Computed values

compound & space group & method & mean Cs Bader volume [Å^3] & mean Na Bader volume [Å^3] & mean Ag Bader volume [Å^3] & mean As Bader volume [Å^3] \\
\hline
Cs3NaAg2As2 & Pm & r2SCAN+rVV10 & 37.8 & 13.2 & 29.1 & 41.9 \\